Computed values

r²SCAN, from the Fermi surface gives Mg$_2$SbN [Cmcm] a mean plasma frequency of 5.10 eV.

GGA-PBEsol gives intermetallic Li$_2$CuAl [F-43m] a volume of 13.4 Å³ per atom.

r²SCAN+rVV10 predicts that AlSiCN [Pmn2$_1$] has a bulk modulus of 220 GPa.

r²SCAN predicts that intermetallic Na$_3$BaNiBi$_5$ [P4/nmm] has a least plasma energy over polarisations of 0.77 eV, a ratio of the second-greatest to the greatest of the three principal plasma energies of 1, a share of sunlight that a flat surface absorbs of 34 %, a transmittance of daylight through a film 10 nm thick of 67 %, a plasmonic quality −ε1/ε2 at 633 nm of 2.41 and a reflectance at 633 nm of 66 %.

HSE gives SrLu$_3$AlSiO$_9$ [P2$_1$/c] a calculated least direct gap of 5.95 eV.

PBE0 gives ordered Ba$_{0.5}$Ca$_{0.5}$O$_2$ [P-1] an electronic permittivity of 3.08, a lowest optical vibration at Γ of 99 cm⁻¹ and a highest vibration at Γ, with the longitudinal shift of 995 cm⁻¹.

r²SCAN predicts that Nd$_3$Ni$_2$B$_2$N$_3$ [I4/mmm] has a shear modulus of 93 GPa and a Young's modulus of 235 GPa.

r²SCAN+U, with HSE06's ε∞ gives FeTaO$_4$ (iron orthotantalate) [P2$_1$/c] a static dielectric constant of 65.6.